Computed values

Q: What does DFT (r2SCAN) give for the (0001) surface of Au2Bi3 (P63/mmc) (slab: large)?
A: The *OOH adsorption energy ΔE from r2SCAN is 3.763 eV.